r2SCAN+rVV10 gives chalcopyrite MgSiN₂ (No. 122) a net magnetic moment μ of 0.0 μB/atom.